DFT results

compound, space group, method, result
Pt3AuPb4(10-10), P-3m1, r²SCAN, electron work function 4.0 eV
Mg4CdS5, C2/m, r2SCAN+rVV10, formation enthalpy -1.5 eV per atom